Formula, Space group, Method, Uncompensated moment m_net per magnetic atom produced by 1% strain [μB], net magnetization due to an applied strain of 1% [mT], E(lowest collinear order) − E(unstrained order) [meV per magnetic atom]
Ti7C3, #166, DFT (r2SCAN), 0.00, 0, 0.0